Calculated properties

crystal  symmetry  system  method  remark  transverse orbital magnetoresistance Δρ/ρ (averaged over three axes, with field times mean free path at 100 T nm) [%]  transverse orbital magnetoresistance Δρ/ρ (averaged over three axes, with field times mean free path at 1000 T nm) [%]  longitudinal orbital magnetoresistance Δρ/ρ (averaged over three axes, with field times mean free path at 100 T nm) [%]  longitudinal orbital magnetoresistance Δρ/ρ (averaged over three axes, with field times mean free path at 1000 T nm) [%]
ScRh3Si7  R-3c  r2SCAN structure  LAK + Boltzmann transport with a constant mean free path  not checked against measurements  1.2  62  0.54  17